Calculated properties

| compound | space group | method | volume [Å^3/atom] |
|---|---|---|---|
| CoPt₂NiSi₄ | Pm, monoclinic | PBEsol | 13.2 |